formula & system & functional & remark & result \\
\hline
gaseous CoBr(CO)2 & name: bromodicarbonylcobalt & B2GP-PLYP-D3(BJ)//ωB97X-D3(BJ) & not checked against measurements & VIE 9.38 eV; IE_ad 8.99 eV; vertical electron affinity 0.88 eV; electron affinity (adiabatic) 1.46 eV; VDE (anion) 1.64 eV \\
gaseous MoCl5(NHMe) & name: pentachloro(methylamido)molybdenum & PBE0-D3(BJ)//ωB97X-D3(BJ) & not checked against measurements & VIE 9.76 eV; vertical electron affinity 3.95 eV; electron affinity (adiabatic) 4.24 eV; VDE (anion) 4.38 eV \\
gaseous GaMe2(NH2) & name: amidodimethylgallium & CCSD(T)//ωB97X-D3(BJ) & - & VIE 9.36 eV \\
gaseous HfCp(NH2)3 & name: triamido(cyclopentadienyl)hafnium & PBE0-D3(BJ)//ωB97X-D3(BJ) & not checked against measurements & VIE 8.17 eV; IE_ad 7.63 eV \\
gaseous Ru(EtCp)(CO) & name: carbonyl(ethylcyclopentadienyl)ruthenium & r2SCAN-D4//ωB97X-D3(BJ) & not checked against measurements & VIE 6.50 eV; IE_ad 6.38 eV; vertical electron affinity 1.02 eV; electron affinity (adiabatic) 1.29 eV; VDE (anion) 1.42 eV \\
gaseous SiF3(OtBu) & name: (tert-butoxy)trifluorosilane & r2SCAN-D4//ωB97X-D3(BJ) & not checked against measurements & VIE 10.71 eV; IE_ad 9.81 eV; AEA (anion consists of loosely bound fragments) 0.40 eV; negative-ion vertical detachment energy (ion made up of loosely held fragments) 3.33 eV \\
gaseous SiCl3 & name: silicon trichloride & r2SCAN-D4//ωB97X-D3(BJ) & not checked against measurements & VIE 9.18 eV; vertical electron affinity 1.66 eV; VDE (anion) 3.49 eV \\
gaseous MoH6 & name: molybdenum hexahydride & ωB97M-V//ωB97X-D3(BJ) & not checked against measurements & VIE 10.63 eV; adiabatic ionization energy (AIE) including structural rearrangement of the cation 7.38 eV; vertical electron affinity 0.75 eV; electron affinity (adiabatic) 1.54 eV; VDE (anion) 2.60 eV \\
gaseous GaMe2(OMe) & name: methoxodimethylgallium & PBE0-D3(BJ)//ωB97X-D3(BJ) & not checked against measurements & VIE 9.40 eV; IE_ad 8.64 eV \\
gaseous Rh(iPr-amd)(CO) & name: carbonyl(N,N'-diisopropylacetamidinato)rhodium & r2SCAN-D4//ωB97X-D3(BJ) & not checked against measurements & VIE 6.80 eV; IE_ad 6.57 eV; vertical electron affinity 0.87 eV; electron affinity (adiabatic) 1.33 eV; VDE (anion) 1.79 eV \\
gaseous Sn(SiH3) & name: (silyl)tin & CCSD(T)//ωB97X-D3(BJ) & not checked against measurements & VIE 7.25 eV; IE_ad 7.14 eV; vertical electron affinity 1.49 eV; electron affinity (adiabatic) 1.58 eV; VDE (anion) 1.64 eV \\
gaseous CHFBr & name: bromofluoromethyl radical & PBE0-D3(BJ)//ωB97X-D3(BJ) & not checked against measurements & VIE 9.13 eV; vertical electron affinity 0.10 eV; electron affinity (adiabatic) 1.17 eV; VDE (anion) 2.40 eV \\
gaseous InH2 & name: indium dihydride & B2GP-PLYP-D3(BJ)//ωB97X-D3(BJ) & not checked against measurements & VIE 7.62 eV; IE_ad 6.65 eV; vertical electron affinity 0.89 eV; electron affinity (adiabatic) 1.32 eV; VDE (anion) 1.64 eV \\
gaseous WF5(SMe) & name: pentafluoro(methanethiolato)tungsten & PBE0-D3(BJ)//ωB97X-D3(BJ) & not checked against measurements & VIE 10.29 eV; IE_ad 9.35 eV; vertical electron affinity 2.55 eV; electron affinity (adiabatic) 3.02 eV; VDE (anion) 3.43 eV \\
gaseous TaOF & name: fluorooxotantalum & PBE0-D3(BJ)//ωB97X-D3(BJ) & not checked against measurements & VIE 8.26 eV; IE_ad 8.12 eV; vertical electron affinity 1.43 eV; electron affinity (adiabatic) 1.59 eV \\
gaseous C2H2 & name: acetylene & B2GP-PLYP-D3(BJ)//ωB97X-D3(BJ) & - & VIE 11.39 eV; IE_ad 11.25 eV \\